DFT results

HISS run on baddeleyite-type hafnium oxide, C(O)–H(i) pair, oxygen site having 4 hafnium neighbours, mean distance 2.20 Å, excess of spin-up over spin-down worth 1 μB at charge 0 and 0 μB at charge -1, charge 0 relaxed to a metastable form (remark: one charge is never the lowest (negative U); the host also self-traps holes; such values missed their lab check) finished: emission FWHM at 0 K for hole capture in charge state -1 = 0.53 eV
r2SCAN meta-GGA run on 4H-silicon carbide [P63mc], C(i), total magnetization (μB): 1 for q = -1, 0 for q = -2 (remark: such values missed their lab check) finished: emission FWHM at 0 K for hole capture in charge state -2 = 0.40 eV
HISS run on β-Si3N4 [P63/m], interstitial Rh, net spin 1 μB at charge +2 and 2 μB at charge +1 (remark: a lower electronic state was found; such values missed their lab check) finished: photoluminescence linewidth at 0 K for recombination of a conduction-band electron with the defect in charge state +2 = 0.65 eV
HISS run on gallium nitride, P(N), total magnetization (μB): 1 for q = +1, 0 for q = 0 (remark: such values missed their lab check) finished: photoluminescence linewidth at 0 K for recombination of a conduction-band electron with the defect in charge state +1 = 0.43 eV